- C substituting for O, with H added, near the a-SiO2/a-InGaZnO4 interface, 6.7 angstroms inside the InGaZnO4 (amorphous) from interface 2: r2SCAN (remark: one site in one model; includes a wider rearrangement of the stack; an unsure charge correction; not checked against measurements) binding energy of H relative to a free H atom (positive if bound), charge state +4 before and after binding 2.01 eV
- C on N's site with added H near the interface of Si3N4 on the polar faces of GaN, N-face GaN(000-1)/Si3N4, interface no. 2, 6.0 Å on the GaN side: HISS (remark: one site in one model; not checked against measurements) energy gain upon attaching an isolated hydrogen atom with the electron chemical potential at the VBM of GaN 4.53 eV, binding energy relative to an isolated H atom with the Fermi level at midgap of GaN (positive = bound) 2.51 eV, energy gain on capture of a neutral H atom from vacuum (Fermi level at the GaN conduction-band minimum, positive if exothermic) 0.48 eV
- N on C's site with added H near the interface of SiO2 on 4H-SiC(11-20), 2.4 Å into the 4H-SiC from interface 1: HSE06 (remark: one site in one model; involves a charge that breaks a bond of the interface's own; the passivant doesn't stay bonded at the defect; not checked against measurements) binding energy of H relative to a free H atom (positive if bound), charge state 0 before and after binding 3.12 eV, H removal energy referenced to the free atom at EF = Ev + Eg of 4H-SiC (positive if bound) 1.97 eV
- P on Si's site with added H near the interface of HfSiO4 on Si(001), 3.2 Å into the Si from interface 1, the upper (001) face of Si against HfSiO4: r2SCAN (remark: one site in one model; not checked against measurements) energy required to remove H as a free atom with EF at the center of the Si bandgap 1.87 eV, binding energy Eb with respect to a free H atom (EF at the Si CBM, Eb > 0 if bound) 2.25 eV
- V_O + H near the interface of amorphous HfO2 on single-layer WS2, 1.1 angstroms inside the HfO2 (amorphous) from interface 1: HSE06+D3(BJ) (remark: one site in one model; the defect moves or rebonds away from this site; a lower structure may be missing; the passivant doesn't stay bonded at the defect; not checked against measurements) binding energy of H relative to a free H atom (positive if bound), charge state +2 before and after binding 0.38 eV
- near-interface V_O–H defect in the o-Hf0.5Zr0.5O2(100)/a-SiO2 stack, 1.9 angstroms inside the SiO2 (amorphous) from interface 1: HISS (remark: one site in one model; the defect moves or rebonds away from this site; a nearby site is lower; a lower state of another sort isn't counted; the passivant doesn't stay bonded at the defect; not checked against measurements) binding energy (positive if bound) relative to a free H atom (Fermi level at the VBM of orthorhombic Hf0.5Zr0.5O2) 5.43 eV
- nitrogen-vacancy–hydrogen complex near the interface of Al2O3-capped GaN(0001), N-face GaN(000-1)/Al2O3, interface no. 2, 0.9 Å on the GaN side: HSE06 (remark: one site in one model; a lower state of another sort isn't counted; the passivant doesn't stay bonded at the defect; an unsure charge correction; not checked against measurements) binding energy of H relative to a free H atom (positive if bound), charge state +3 before and after binding 3.44 eV, energy gain upon attaching an isolated hydrogen atom with the electron chemical potential at the VBM of GaN 4.28 eV
- missing O atom with H added, near the boundary of amorphous HfO2 on amorphous Al2O3, 1.9 angstroms inside the HfO2 (amorphous) from interface 1: HSE06 (remark: one site in one model; not checked against measurements) binding energy of H relative to a free H atom (positive if bound), charge state +1 before and after binding 3.75 eV, binding energy of H relative to a free H atom (positive if bound), charge state 0 before and after binding 3.28 eV, binding energy of H relative to a free H atom (positive if bound), charge state -1 before and after binding 3.55 eV, H binding energy with EF at the conduction band edge of a-HfO2 (free-atom reference, positive = bound) 2.45 eV